Simulation summary

Crystal & Space group & Theory & Remark & ΔH$_{mix}$ relative to GaBN$_2$ (R3m) and AlBN$_2$ (R3m) [meV atom⁻¹] \\
\hline
AlGa$_2$B$_3$N$_6$ & #8 & WC & doubtful: it includes the strain energy of another functional's geometry & -2.425 \\